Calculated properties

## WMo3S3Se5 (space group P3m1), neutral S-on-Se antisite (site 5 of 5), 36-atom cell
DFT-PBE results
theoretical widest band gap in the vicinity of the Fermi level: 0.427 eV
theoretical ε(lowest unoccupied) − ε(highest occupied): 0.427 eV

## bcc elemental tantalum, (110) surface, 14.1 Å slab
DFT-PBEsol results
remark: doubtful: it includes the strain energy of another functional's geometry
surface energy per unit area: 2.6 J m⁻²
observed: Ta (Im-3m): mean surface energy = 2.5 J/m² (solid at melting point)

## K2NiF4-type MnO4Sr2, neutral oxygen vacancy (next to 1 Mn), 28-atom supercell
DFT (r2SCAN) results
remark: doubtful: the moment doesn't fit the electron count, so bands are partly filled on this k-mesh
M_tot per cell: 0.666 μ_B
largest single-site spin moment (m_max): 3.522 μ_B

## ordered KCl0.5Br0.5 (space group No. 166), (11-20) surface, 8.8 Å slab
DFT (LDA) results
surface energy per unit area: 0.3 J m⁻²

## GeSc2SeTe3 (space group No. 44)
PET-OMAD-S (machine-learned potential) results
volume per atom: 27 Å^3/atom

## CuPt-ordered In0.5Ga0.5Sb (space group No. 160), (11-20) surface, 6.8 Å slab
MACE-MPA-0 (machine-learned potential) results
surface energy per unit area: 0.4 J m⁻²

## IrS2 (iridium disulphide) (space group No. 62), sulfur-site phosphorus (site 4 of 4), 1 out of 32
DFT-PBEsol results
ΔE_sub: 0.6 eV

## Ag3Ge2NaS6 (space group No. 1)
AM05 results
remark: doubtful: it includes the strain energy of another functional's geometry
ΔEf: -0.3 eV/atom